HSE06 run on CsCOF3 (P21/c) finished: theoretical minimum direct band gap = 8.06 eV, theoretical electronic band gap Eg with SOC included = 8.01 eV
r2SCAN+rVV10 run on AgBr6InRb2 (P21/c, #14) finished: theoretical minimum direct band gap = 1.35 eV
HSE06 run on TlAl3S5 (C2/m) finished: theoretical minimum direct band gap = 3.20 eV, theoretical electronic band gap Eg with SOC included = 2.45 eV, theoretical smallest same-k valence-to-conduction gap with SOC = 3.13 eV
HSE06 run on FeGdKO3 (Cmcm, #63) finished: theoretical minimum direct band gap = 2.41 eV
HSE06 run on Cu2ZnF8 (P21/c) finished: theoretical minimum direct band gap = 3.16 eV, theoretical electronic band gap Eg with SOC included = 3.09 eV
HSE06 run on benitoite-type BaO9Si3Sn finished: theoretical minimum direct band gap = 6.02 eV, theoretical electronic band gap Eg with SOC included = 5.80 eV, theoretical smallest same-k valence-to-conduction gap with SOC = 6.02 eV
r2SCAN+rVV10 run on NaBiGeS3 (P21/m) finished: theoretical minimum direct band gap = 1.52 eV, theoretical electronic band gap Eg with SOC included = 0.97 eV
HSE06 run on Na2ScTiS4 (P2/m) finished: theoretical minimum direct band gap = 1.97 eV
r2SCAN+rVV10 run on AsGeRb (R3m, #160) finished: theoretical minimum direct band gap = 0.53 eV
r2SCAN+rVV10 run on Te5Tl5U (P-1, #2) finished: theoretical minimum direct band gap = 0.42 eV, theoretical electronic band gap Eg with SOC included = 0.26 eV
r2SCAN run on K3ScIn2O6 (C2/m) finished: theoretical minimum direct band gap = 3.55 eV
HSE06 run on Cl6K2PbTl2 (C2/m, #12) finished: theoretical minimum direct band gap = 4.24 eV, theoretical electronic band gap Eg with SOC included = 3.63 eV, theoretical smallest same-k valence-to-conduction gap with SOC = 3.74 eV
r2SCAN+rVV10 run on AgTe2Y (C2, #5) finished: theoretical minimum direct band gap = 1.50 eV, theoretical electronic band gap Eg with SOC included = 0.69 eV
HSE06 run on LaNd2Te6Tl3 (C2/m, #12) (remark: 4f levels left out) finished: theoretical minimum direct band gap = 1.93 eV, theoretical electronic band gap Eg with SOC included = 0.97 eV, theoretical smallest same-k valence-to-conduction gap with SOC = 1.77 eV
HSE06 run on IN3Rb2 (P4/mbm, #127) finished: theoretical minimum direct band gap = 5.45 eV, theoretical electronic band gap Eg with SOC included = 5.11 eV, theoretical smallest same-k valence-to-conduction gap with SOC = 5.11 eV
HSE06 run on Cl6Mg2Ni (C2/m, #12) finished: theoretical minimum direct band gap = 4.54 eV